r2SCAN meta-GGA gives polar orthorhombic (Pca21) ZrO₂ with Lu on 6.25% of the cation sites and compensating vacancies on 1.56% of the O sites ((111) film at -2% biaxial strain, one quasi-random Zr30Lu2O63 cell) (remark: not checked against measurements) a ⟨ε^S⟩, static relative permittivity of 24.5, a static relative permittivity ε_r along the film normal at constant strain of 25.1, a mean electronic dielectric constant of 4.96, an ε_11^S (static, a = long axis) of 20.5, a static relative permittivity ε_r along the b axis at constant strain of 25.3 and an ε_cc(0) at fixed strain, c being the polar axis of 27.8.